Q: What does isotropic Eliashberg theory in PBEsol give for Sc2Be2P3 [R-3m]?
A: The superconducting temperature by isotropic Eliashberg theory is 0.0 K.

Q: What does isotropic Eliashberg theory in PBEsol give for Cu1 H1 La1 Sn1 [P-3m1]?
A: The superconducting temperature by isotropic Eliashberg theory is 0.1 K.

Q: What does isotropic Eliashberg theory in PBEsol give for B1 HfN?
A: The superconducting temperature by isotropic Eliashberg theory is 7.2 K.
In experiments on it, the superconducting temperature is 8.8 K (B1 (NaCl type), about 0% nonmetal vacancies).

Q: What does isotropic Eliashberg theory in PBEsol give for AuCu3-type ThSn3?
A: The superconducting temperature by isotropic Eliashberg theory is 1.5 K.
In the lab, ThSn3 (Pm-3m) shows a superconducting temperature of 3.33 K (L1_2).